{"compound": "interstitial H near the interface of Al2O3 on In0.5Ga0.5As(110)", "system": "0.3 Å into the amorphous Al2O3 from interface 2, the lower (110) face of In0.5Ga0.5As against Al2O3, bonded to 1 As at charge +1, bonded to 1 As at charge -1", "method": "HISS", "remark": "one site in one model; one charge is only metastable; the same calculation in HSE06 missed its lab check", "Fermi level position above the In0.5Ga0.5As VBM where the stable charge state changes between +1 and 0 [eV]": 0.86}